NiGaO3, (001)-oriented film, approximately 9 Å in thickness, {0001}-oriented with respect to the parent hexagonal axes; HSE06 (remark: doubtful: this k-mesh is coarse for a metal); electron affinity: 4.83 eV
stannic selenide, 2D sheet; r2SCAN+D3(BJ); electron affinity: 5.25 eV
Ca2CrNbO6 (P2_1/c, #14), (010)-oriented surface, d_slab = 8.2 Å; HSE06 (remark: not the ground state); electron affinity: 3.02 eV
Pb3SSeTe (C2/m), (100) surface, 13.0 Å film; LDA; electron affinity: 3.88 eV
YFBr2, 2D sheet; BEEF-vdW; electron affinity: 3.83 eV
LiO (Pnma), (001) surface, 12.3 Å film; PBEsol; electron affinity: 2.36 eV
NiGeO3 (R-3), (0001) surface, 18.2 Å film; r2SCAN; electron affinity: 3.47 eV
LiC2HO2 (P-1, #2), (010)-oriented surface, d_slab = 9.4 Å; PBEsol; electron affinity: 3.31 eV